DFT results

With HSE, we obtain for the complex formed by a Cu interstitial and a Ga substitutional on Al in corundum (Al2O3) (charge +2, spin 1/2, about C1 symmetry, nucleus: Al with 6 O at 1.81 to 2.00 Å and 1 Cu at 2.24 Å, 2.24 Å from the atom with the most spin) a ²⁷Al quadrupolar coupling constant of -1.72 MHz, a quadrupole asymmetry parameter of 0.15, a Voronoi spin population of the atom of -0.003 electrons, a s-projected spin magnetization within the atom's PAW sphere of -0.001 electrons, an atomic p spin population ρp (PAW sphere) of -0.001 electrons and a d-projected spin magnetization within the atom's PAW sphere of -0.001 electrons.

With r2SCAN on HSE06 geometries, we obtain for a Re substitutional on Al in wurtzite AlN (P63mc) (charge +3, spin 1/2, about Cs symmetry, nucleus: Al with 4 N at 1.84 to 1.98 Å, 3.22 Å from the atom with the most spin, mean of 2 alike) a ²⁷Al quadrupolar coupling constant of 11.0 MHz and a Voronoi spin population of the atom of 0.011 electrons.